First-principles data

[Ce(C$_2$O$_4$)(H$_2$O)$_6$]²⁺(aq), square antiprismatic, singlet, ligand bound by 2 carboxyl O; ligand, in any protonation state: oxalate / B3LYP-D4/C-PCM with no outer waters / shortest Ce–O(carboxyl) bond length 2.251 Å / length of the longest cerium–carboxyl oxygen bond 2.256 Å / minimum Ce–O(H2O) bond distance 2.447 Å / longest Ce–O(H2O) bond 2.480 Å